{"formula": "Ba(BF₄)F", "sg": "Pmn2₁, No. 31", "xc": "G0W0 from HSE06", "smallest direct quasiparticle gap from G0W0 on top of HSE06 [eV]": 12.71, "minimum direct gap minus fundamental gap (G0W0 on HSE06) [eV]": 0.00}